When monoclinic Ac2MgHfS6 (space group P21/c, No. 14) is calculated with G0W0 with the Wannier-Mott model (from r2SCAN) (remark: with the binding by the Wannier-Mott model), the energy of the lowest direct exciton by G0W0 and the Bethe-Salpeter equation is 3.50 eV. When zinc-blende AlP (space group F-43m, No. 216) is calculated with G0W0 with the Wannier-Mott model (from r2SCAN) (remark: with the binding by the Wannier-Mott model), the energy of the lowest direct exciton by G0W0 and the Bethe-Salpeter equation is 4.43 eV.